DFT results

1. the reaction SiH3Cl* → SiH2Cl* + H* on Ru/Si-terminated CsCl-type RuSi(110) precovered with 3.1 PF3 per nm², 0.97 nm² cell: optB88-vdW//rev-vdW-DF2 (remark: not checked against measurements; it may split as it lands) energy of reaction with all species adsorbed separately -0.21 eV
2. ferroelectric orthorhombic hafnium oxide, magnesium–yttrium defect pair (Mg_Hf–Y_Hf), ground-state structure at each charge state q: HSE06 hybrid DFT (remark: the supercell may bias an open shell's anisotropy; not checked against measurements) ΔE^f (q = 0, hydrostatic, ΔV/V_0 = -1.5%) 157 meV, ΔE^f (q = 0, hydrostatic, ΔV/V_0 = +1.5%) -161 meV, E_form(ε_biax = -2%) − E_form(ε_biax = 0), (001) plane, q = 0 57 meV, E_form(ε_biax = +2%) − E_form(ε_biax = 0), (001) plane, q = 0 -109 meV, strain-induced shift in formation energy for charge state q = 0, uniaxial stress along [100], ε = -1% -84 meV, strain-induced shift in formation energy for charge state q = 0, uniaxial stress along [100], ε = +1% 76 meV